1. Pt at the (11-21)[1-100] symmetric tilt grain boundary in hcp Ru, substituting for Ru 1.9 Å from the boundary plane, one solute atom per 0.84 nm²: DFT-r2SCAN (remark: this method missed its lab check) energy change on moving the solute from a substitutional site in bulk Ru to the segregation site -0.05 eV